Calculated properties

Compound & Case & Functional & Remark & min. nonbonded d(H···Hf), H in adsorbate, Hf in surface [Å] & Largest adsorption-induced change in C-H bond length [Å] & Largest C-C bond length change upon adsorption [Å] \\
\hline
C2H6 adsorbed on aminated monoclinic HfO2(001), with 3.8 bridging NH2 and 3.8 bridging OH per nm² & coverage 0.95 per nm², intact & r2SCAN+rVV10 & the surface is metastable, as it has a lower form & 3.05 & 0.004 & 0.000 \\